PET-MAD-S 1.6 (machine-learned potential) predicts that magnesia [P4_2/mnm] (on the lattice of ZnO) has a wavenumber of the lowest-lying optical phonon at the Brillouin zone centre (negative if imaginary) of 108.1 cm⁻¹.
MEAM (force field) gives hcp yttrium [P6_3/mmc] (+1.5% uniaxial strain along [11-20], other dimensions held) a wavenumber of the lowest-lying optical phonon at the Brillouin zone centre (negative if imaginary) of 96.80 cm⁻¹.
RPBE predicts that silver(I) sulfide [Cmcm] has a wavenumber of the lowest-lying optical phonon at the Brillouin zone centre (negative if imaginary) of 33.91 cm⁻¹.
LDA gives SnSi3 [Fmm2] (+3% uniaxial strain along [001], other dimensions held) a wavenumber of the lowest-lying optical phonon at the Brillouin zone centre (negative if imaginary) of 104.9 cm⁻¹.
PET-OMat-S (machine-learned potential) predicts that NaBiTe2 [R3m] (remark: doubtful: it relaxed to a cell whose proportions differ from the given one's by over 8%) has a wavenumber of the lowest-lying optical phonon at the Brillouin zone centre (negative if imaginary) of 35.40 cm⁻¹.
MACE-MPA-0 (machine-learned potential) gives Mg3CdZn2O6 [P3m1] a wavenumber of the lowest-lying optical phonon at the Brillouin zone centre (negative if imaginary) of 45.40 cm⁻¹.
PBE+D3(BJ) predicts that 2H-tin(IV) sulfide [P-3m1] has a wavenumber of the lowest-lying optical phonon at the Brillouin zone centre (negative if imaginary) of 201.3 cm⁻¹ and a mean clamped-ion dielectric constant of 8.116. Experiment gives it an electronic permittivity of 7.6 (in the basal plane, infrared reflectivity).
PBE+D3(BJ) gives TiSnS4 [P-3m1] (+1.6% biaxial strain in the (0001) plane) a wavenumber of the lowest-lying optical phonon at the Brillouin zone centre (negative if imaginary) of 33.86 cm⁻¹.
PBEsol gives ordered W0.5Mo0.5O3 [P4mm] a wavenumber of the lowest-lying optical phonon at the Brillouin zone centre (negative if imaginary) of -267.4 cm⁻¹.
PET-MAD-S 1.6 (machine-learned potential) gives LiZnAlF6 [P312] a wavenumber of the lowest-lying optical phonon at the Brillouin zone centre (negative if imaginary) of 144.7 cm⁻¹.
PBEsol gives CaAl2Si2 [P-3m1] (+3% biaxial strain in the (0001) plane, other dimensions held) a wavenumber of the lowest-lying optical phonon at the Brillouin zone centre (negative if imaginary) of 105.8 cm⁻¹.
PBEsol gives Al2MoO6 [P-31m] a wavenumber of the lowest-lying optical phonon at the Brillouin zone centre (negative if imaginary) of 255.7 cm⁻¹, a mean clamped-ion dielectric constant of 6.415, a long-wavelength index of refraction (isotropic average) of 2.533 and a birefringence (ne − no) of 0.361.
PBE predicts that SrCa2F6 [I4/mmm] (+1% biaxial strain in the (001) plane) has a wavenumber of the lowest-lying optical phonon at the Brillouin zone centre (negative if imaginary) of 88.89 cm⁻¹, a mean clamped-ion dielectric constant of 2.244, a long-wavelength index of refraction (isotropic average) of 1.498 and a birefringence (ne − no) of -0.004.
PBEsol predicts that VFeSb [F-43m] has a wavenumber of the lowest-lying optical phonon at the Brillouin zone centre (negative if imaginary) of 224.2 cm⁻¹.
SevenNet-0 (machine-learned potential) gives MnZrO3 [R3c] a wavenumber of the lowest-lying optical phonon at the Brillouin zone centre (negative if imaginary) of 116.0 cm⁻¹.
LDA gives Se [P3121] a wavenumber of the lowest-lying optical phonon at the Brillouin zone centre (negative if imaginary) of 135.6 cm⁻¹.